{"compound": "hexagonal LaBr3", "space_group": "P63/m", "system": "neutral Br vacancy, 24-atom cell", "method": "r²SCAN", "cell spin magnetic moment [Bohr magnetons]": 1, "largest atomic spin magnetic moment [Bohr magnetons]": 0.181}
{"compound": "InMnVF₆", "space_group": "No. 149", "system": "neutral vanadium interstitial, cell size N_atoms = 27", "method": "r²SCAN", "largest host-atom relaxation distance [Å]": 0.423}
{"compound": "Mg₂TiIn₃S₈", "space_group": "No. 166", "system": "Va(Mg)×, 28-atom supercell, elemental reference states", "method": "GGA-PBEsol", "defect formation energy [eV]": 2.52}
{"compound": "HfPdSi2", "space_group": "Pmc21", "system": "(010) surface, 7.0 Å film", "method": "PET-OMAD-S (machine-learned potential)", "E_surf [J m⁻²]": 2.55}
{"compound": "Ca₄NAsTe", "space_group": "No. 63", "system": "P(As), substituted fraction x = 1/4", "method": "HSE06", "calculated largest Eg near the Fermi energy [eV]": 1.535, "calculated electronic gap between occupied and empty levels [eV]": 1.535}
{"compound": "ZrNb₂N₃", "space_group": "No. 155", "system": "Cᵢ×, cell size N_atoms = 48", "method": "r²SCAN", "largest host-atom relaxation distance [Å]": 0.673}
{"compound": "Ga2BN2P", "space_group": "Imm2", "method": "LDA", "conduction-band effective mass [mₑ]": 0.35}
{"compound": "Mg₃IrAu₂", "space_group": "No. 123", "method": "HSE03", "calculated energy gap [eV]": 0.00}